Simulation summary

diamond cubic Si in Fd-3m, C on Si's site next to interstitial F, charge 0, spin 1/2, about Cs symmetry, nucleus: Si with 1 F at 1.75 Å and 3 Si at 2.33 Å, 3.54 Å from the atom with the most spin by DD-PBE0 on HSE06 geometries (remark: this charge is never the stable one; probably depends on the cell's size; the isotropic part lacks core polarization) => isotropic ²⁹Si hyperfine coupling a -21.4 MHz, axial ²⁹Si hyperfine coupling b (A∥ = a + 2b) -1.09 MHz
beta-Si₃N₄, Feᵢ, charge +2, spin 2, about Ci symmetry, nucleus: Si with 4 N at 1.70 to 1.77 Å, 2.83 Å from the atom with the most spin, mean of 2 alike, the higher in isotropic coupling's size of 2 such by PBEsol on HSE06 geometries (remark: the isotropic part lacks core polarization) => isotropic ²⁹Si hyperfine coupling a -0.06 MHz, axial ²⁹Si hyperfine coupling b (A∥ = a + 2b) -0.59 MHz
4H-SiC in P63mc, Cl on C's site next to interstitial H, 4H polytype, charge +1, spin 1/2, on the quasi-cubic site of C, about C1 symmetry, nucleus: Si with 4 C at 1.87 to 1.90 Å, 3.31 Å from the atom with the most spin by r2SCAN on HSE06 geometries (remark: the isotropic part lacks core polarization) => isotropic ²⁹Si hyperfine coupling a -63.0 MHz, axial ²⁹Si hyperfine coupling b (A∥ = a + 2b) -2.59 MHz
alpha-quartz SiO2 in P3221, Cu on Si's site, charge -1, spin 1, about C2 symmetry, nucleus: Si with 4 O at 1.58 to 1.63 Å, 3.14 Å from the atom with the most spin, mean of 2 alike by DD-PBE0 on HSE06 geometries (remark: the isotropic part lacks core polarization) => isotropic ²⁹Si hyperfine coupling a 0.10 MHz, axial ²⁹Si hyperfine coupling b (A∥ = a + 2b) -0.69 MHz